Simulation summary

Calculations on Ta3N5 (Cmcm) with r²SCAN yield an optical dielectric constant calculated with r2SCAN of 9.41.
With r2SCAN+rVV10, we obtain for NaGaSi₂O₆ clinopyroxene a density of 3.93 g/cm^3, a signed distance to the hull of all other phases (positive above) of -43 meV/atom and an atomisation energy per atom of 5.81 eV/atom.
Calculations on Cd₅Te₄S (R3m) (start: r²SCAN) with G0W0 from r2SCAN yield a smallest direct energy gap from single-shot GW with r²SCAN orbitals and eigenvalues of 1.35 eV and an energy difference between the lowest direct and fundamental quasiparticle gaps (G₀W₀, r²SCAN starting point) of 0.00 eV.
With r2SCAN+U, we obtain for double perovskite NaGdMgWO₆ a maximum on-site magnetic moment of 6.86 μB, a magnetization of 0.00 T and an energy advantage of parallel spin alignment over the best alternative arrangement of -1 meV per magnetic atom.
With r2SCAN+rVV10, we obtain for Ga3AlP4 (I-42m) a G of 56 GPa and an elastic modulus (E) of 139 GPa.
Calculations on Ca₃Sc(BO₃)₃ (R3̄) with r²SCAN yield a ΔEf of -3.17 eV/atom.
Calculations on a neutral In vacancy in InSbSe (Pm) with r2SCAN+rVV10 yield a change in total cell magnetization due to one vacancy of 0.00 μB.
Calculations on the (101) surface of GdIn (P4/mmm) with r²SCAN yield a γ_surf of 0.94 J m-2.